Computed values

Calculations on La₂ThH₆ (I4/mmm, #139) with r2SCAN meta-GGA yield an energy of formation of -0.69 eV/atom.
Calculations on Li₅Cu₂Fe₅O₁₂ (C2, #5) with r2SCAN+U yield an energy of formation of -1.72 eV/atom.
With r2SCAN meta-GGA, we obtain for Y₂Mn₂Co₁₅ (R-3m, #166) an energy of formation of -0.11 eV/atom.
Calculations on Cu2ZnSiTe4 (I-4) with HSE06+D3 yield an energy of formation of -0.23 eV/atom.
Calculations on ZrNi15Sn4 (P4/mmm) with r2SCAN meta-GGA yield an energy of formation of -0.18 eV/atom.
With r2SCAN+U, we obtain for MgFeO(BO₃) (Pnma, #62) an energy of formation of -2.48 eV/atom.
With r2SCAN meta-GGA, we obtain for HfZr₅N₆ (C2/m, #12) an energy of formation of -1.93 eV/atom.
With r2SCAN meta-GGA, we obtain for verneite (Na₂Ca₃Al₂F₁₄) an energy of formation of -3.89 eV/atom.
With r2SCAN meta-GGA, we obtain for KSbTeO₆ (Imma, #74) an energy of formation of -1.50 eV/atom.
Calculations on sigma-nickel pyrophosphate with r2SCAN+U+rVV10 yield an energy of formation of -2.08 eV/atom.
With r2SCAN+rVV10, we obtain for HfZrSeS5 (Pm) an energy of formation of -1.39 eV/atom.
With r2SCAN meta-GGA, we obtain for Fe₂Ge₃ (R-3c, #167) an energy of formation of 0.20 eV/atom.